Calculated properties

cubic GaAl6BN8 (space group No. 216), under 6 GPa | HSE06+BSE | BSE refractive index at 589 nm: 2.217
monoclinic Zn4AsPN6 (space group No. 8), +2% (010) biaxial strain, out-of-plane dimension fixed | HSE06+BSE | BSE refractive index at 589 nm: 2.437
tetragonal Sn3GeO8 (space group No. 115), -2% isotropic strain within the (110) plane | G0W0+BSE | BSE refractive index at 589 nm: 1.944
rhombohedral GaAl3N4 (space group No. 166), -3% (0001) biaxial strain, out-of-plane dimension fixed | HSE06+BSE | BSE refractive index at 589 nm: 2.307